DFT results

hafnium oxide (Pca2₁, No. 29), tantalum-lanthanum pair (Ta_{Hf}–La_{Hf}), charge +1, spin 1/2, about C1 symmetry, nucleus: Hf with 7 O at 2.02 to 2.24 Å, 2.09 Å from the atom with the most spin by DD-PBE0 on HSE06 geometries (remark: a lower, rearranged state exists; the electron may be partly the host's own; the isotropic part lacks core polarization) → isotropic ¹⁷⁷Hf hyperfine coupling a -24.2 MHz, axial ¹⁷⁷Hf hyperfine coupling b (A∥ = a + 2b) -0.86 MHz